DFT results

According to HSE06, interstitial H near the interface of amorphous La2O3 on amorphous HfO2 (3.8 Å into the amorphous HfO2 from interface 1, bonded to 1 O at charge +1, bonded to 2 Hf + 2 La at charge -1) (remark: one site in one model; its depth differs with its charge; this method missed its lab check) has a transition level above valence band of amorphous La2O3 (+1/-1) of 3.01 eV, a transition level below conduction band of amorphous La2O3 (+1/-1) of 1.71 eV, a transition level above valence band of amorphous HfO2 (+1/-1) of 3.69 eV and a transition level below conduction band of amorphous HfO2 (+1/-1) of 1.87 eV.

At the HISS level, an O vacancy near the interface of amorphous La2O3 on amorphous SiO2 (1.6 Å into the amorphous SiO2 from interface 1, at a site bonded to 2 Si) (remark: one site in one model; a metastable level in HSE06; the defect moves or rebonds away from this site; a nearby site is lower; a lower state of another sort isn't counted; not converged with the cell's size; the same calculation in HSE06 missed its lab check) shows a transition level above valence band of amorphous La2O3 (+2/+1) of 4.88 eV.